Crystal & Space group & Theory & Remark & Formation energy [eV/atom] \\
\hline
Y$_{3}$Ge$_{7}$ & Cmmm & BEEF-vdW & doubtful: it includes the strain energy of another functional's geometry & -0.50 \\